{"formula": "Zr2IrP", "sg": "P21/m", "case": "(010) surface, 5.7 Å film", "xc": "r²SCAN+rVV10", "work function [eV]": 3.72}
{"formula": "Pd2 Pt1 Se3 Te3", "sg": "R3", "case": "two-dimensional (2D) nanosheet, 2 layers", "xc": "r²SCAN+rVV10", "remark": "doubtful", "work function [eV]": 4.52}
{"formula": "Ge2 Nb3", "sg": "P4/mbm", "case": "(100) face, 6.8 Å film", "xc": "DFT-PBEsol", "work function [eV]": 4.35}
{"formula": "In1 Pt4", "sg": "Imma", "case": "(001) face, 6.9 Å film", "xc": "DFT-HSE06", "work function [eV]": 4.40}
{"formula": "Ba1 P2 Pt2 Y1", "sg": "P-3m1", "case": "(11-20) face, 8.2 Å film", "xc": "DFT-PBEsol", "work function [eV]": 3.71}
{"formula": "ScAsTe", "case": "(010) film, about 8 Å thick (on the ordered crystal's own axes), with Sb for the outermost As", "xc": "HSEsol", "remark": "doubtful: this k-mesh is coarse for a metal", "work function [eV]": 4.52}
{"formula": "Fe4 Hf5 Zn1", "sg": "P4/mmm", "case": "(101) face, 12.2 Å film", "xc": "DFT-HSE06", "work function [eV]": 3.90}
{"formula": "Al1 Mg1 Pt2", "sg": "I4/mmm", "case": "(100) face, 6.1 Å film", "xc": "HSE03+SOC", "work function [eV]": 4.38}